Calculations on AuCu₂Ag (I4̄m2) with EAM (force field) yield an elastic stiffness coefficient c44 of 51.00 GPa and a VRH Poisson's ratio of 0.396.
With PET-OMAD-S (machine-learned potential), we obtain for GaAl4P4Bi (R3m) an elastic stiffness coefficient c44 of 29.69 GPa, a VRH Poisson's ratio of 0.302, a longitudinal sound velocity v_l (polycrystalline) of 5.467 km/s, an isotropic aggregate V_S of 2.910 km/s and a Debye temperature from elastic constants of 344.2 K.
With HSE06+D3, we obtain for stannic selenide (R3̄m) an elastic stiffness coefficient c44 of 3.49 GPa and a VRH Poisson's ratio of 0.256.
With PBEsol, we obtain for MgGeSe₂ (P4/mmm) an elastic stiffness coefficient c44 of 30.81 GPa, a VRH Poisson's ratio of 0.230, a longitudinal sound velocity v_l (polycrystalline) of 4.958 km/s, an isotropic aggregate V_S of 2.935 km/s and a Debye temperature from elastic constants of 351.3 K.
With MACE-MPA-0 (machine-learned potential), we obtain for Ta2RuAl3 (P63/mmc) an elastic stiffness coefficient c44 of 95.93 GPa, a VRH Poisson's ratio of 0.302, a longitudinal sound velocity v_l (polycrystalline) of 5.493 km/s, an isotropic aggregate V_S of 2.926 km/s and a Debye temperature from elastic constants of 390.1 K.
With MACE-MPA-0 (machine-learned potential), we obtain for Co2Ni2GaSb (P-6m2) an elastic stiffness coefficient c44 of 16.70 GPa, a VRH Poisson's ratio of 0.424, a longitudinal sound velocity v_l (polycrystalline) of 4.766 km/s, an isotropic aggregate V_S of 1.726 km/s and a Debye temperature from elastic constants of 249.5 K.
With MACE-MPA-0 (machine-learned potential), we obtain for Sc₂Rh₄Zn₂B (I4/mmm) an elastic stiffness coefficient c44 of 11.26 GPa and a VRH Poisson's ratio of 0.399.
With PET-OMAD-S (machine-learned potential), we obtain for Mo6SnSi (P4/mmm) an elastic stiffness coefficient c44 of 87.24 GPa, a VRH Poisson's ratio of 0.404, a longitudinal sound velocity v_l (polycrystalline) of 5.409 km/s, an isotropic aggregate V_S of 2.174 km/s and a Debye temperature from elastic constants of 294.4 K.
With PET-OMat-S (machine-learned potential), we obtain for Ru₅CoNi (R3m) an elastic stiffness coefficient c44 of 120.4 GPa, a VRH Poisson's ratio of 0.267, a longitudinal sound velocity v_l (polycrystalline) of 6.235 km/s, an isotropic aggregate V_S of 3.517 km/s and a Debye temperature from elastic constants of 493.6 K.
With MACE-MPA-0 (machine-learned potential), we obtain for ZnGaAlSe₄ (I4̄) an elastic stiffness coefficient c44 of 33.76 GPa, a VRH Poisson's ratio of 0.257, a longitudinal sound velocity v_l (polycrystalline) of 4.044 km/s, an isotropic aggregate V_S of 2.311 km/s and a Debye temperature from elastic constants of 261.0 K.
With SevenNet-0 (machine-learned potential), we obtain for MgGa₂SiN₄ (I4̄2m) an elastic stiffness coefficient c44 of 136.7 GPa, a VRH Poisson's ratio of 0.284, a longitudinal sound velocity v_l (polycrystalline) of 8.034 km/s, an isotropic aggregate V_S of 4.411 km/s and a Debye temperature from elastic constants of 654.0 K.
With SevenNet-l3i5 (machine-learned potential), we obtain for Cr4VSe8 (P-3m1) an elastic stiffness coefficient c44 of 30.25 GPa, a VRH Poisson's ratio of 0.254, a longitudinal sound velocity v_l (polycrystalline) of 3.823 km/s, an isotropic aggregate V_S of 2.195 km/s and a Debye temperature from elastic constants of 264.7 K.
With AM05, we obtain for YAuTe₂ (P3̄m1) (remark: doubtful: the cell is unstable against strain in DFT) an elastic stiffness coefficient c44 of 19.67 GPa, a VRH Poisson's ratio of 0.381, a longitudinal sound velocity v_l (polycrystalline) of 3.371 km/s, an isotropic aggregate V_S of 1.479 km/s and a Debye temperature from elastic constants of 165.5 K.
Calculations on IrCo₁₁ (P6̄2m) with SevenNet-l3i5 (machine-learned potential) yield an elastic stiffness coefficient c44 of 63.39 GPa, a VRH Poisson's ratio of 0.303, a longitudinal sound velocity v_l (polycrystalline) of 5.017 km/s, an isotropic aggregate V_S of 2.669 km/s and a Debye temperature from elastic constants of 397.2 K.
Calculations on Mn₄Ni₅ (I4/mmm) with MEAM (force field) (remark: not the ground state) yield an elastic stiffness coefficient c44 of 79.41 GPa, a VRH Poisson's ratio of 0.334, a longitudinal sound velocity v_l (polycrystalline) of 5.450 km/s, an isotropic aggregate V_S of 2.721 km/s and a Debye temperature from elastic constants of 401.3 K.
With PET-OMat-S (machine-learned potential), we obtain for Hf₂Zr₂NbN₅ (R3̄m) an elastic stiffness coefficient c44 of 173.3 GPa, a VRH Poisson's ratio of 0.275, a longitudinal sound velocity v_l (polycrystalline) of 6.526 km/s, an isotropic aggregate V_S of 3.633 km/s and a Debye temperature from elastic constants of 530.1 K.